TaN (P-6m2), interstitial Mg by PBEsol on r²SCAN geometries (remark: not checked against measurements) => solution energy of Mg relative to bulk Mg 10.06 eV
Ru<sub>2</sub>Al<sub>3</sub> (No. 139), Zr<sub>Al</sub>, lowest-energy inequivalent site by optB86b-vdW on r²SCAN geometries (remark: not checked against measurements) => Zr impurity formation energy, referenced to bulk Zr and bulk Al -0.16 eV
Pd2Si (P-62m), Co on Si's site, the lowest of the inequivalent sites, rich limits set by the pure elements or spontaneous vacancies, ignoring other compounds by optB86b-vdW on r²SCAN geometries (remark: not checked against measurements) => dissolution energy of Co from bulk Co (Pd-rich) 0.60 eV, dissolution energy of Co from bulk Co (Si-rich) 2.62 eV
Na<sub>2</sub>Si<sub>2</sub>O<sub>5</sub> with an amorphous structure, one H2O molecule, most stable site in a single supercell, center 2.28 Å from the nearest unperturbed host atom, shortest guest–host distance d(H–O) = 1.58 Å by r²SCAN+rVV10 (remark: not checked against measurements; a learned potential made the glass; bonds of the glass change; for the intact gas, which may also react with the glass) => energy of solution from the gas phase (negative if energetically favourable) -1.21 eV, ZPE term in the dissolution energy 0.12 eV
platinum dialuminide (No. 225), W<sub>Pt</sub> by r2SCAN meta-GGA (remark: not checked against measurements) => W impurity formation energy, referenced to bulk W and bulk Pt 5.30 eV
Ag atom inserted into amorphous Ta<sub>2</sub>O<sub>5</sub>, net charge +2, Fermi energy at midgap, cell average over ground-state sites by r²SCAN+rVV10 on r²SCAN geometries (remark: not checked against measurements; a learned potential made the glass) => solution energy relative to bulk Ag 1.36 eV, formation energy with μ_Ag set to the energy of an isolated Ag atom -1.81 eV
Rh atom inserted into amorphous CaMgSi<sub>2</sub>O<sub>6</sub>, net charge -1, Fermi energy at midgap, cell average over ground-state sites by HSE06 on r²SCAN geometries (remark: not checked against measurements; a learned potential made the glass) => formation energy with μ_Rh set to the energy of an isolated Rh atom -0.99 eV
nickel (No. 225), B–vacancy complex, FM order, 8 Ni around B, vacancy creation included, B from B<sub>2</sub>H<sub>6</sub> decomposition with H<sub>2</sub> evolution by RPBE (remark: not checked against measurements) => energy of solution ΔE<sub>sol</sub> (ZPE not included) 0.92 eV, heat of solution with zero-point correction 0.54 eV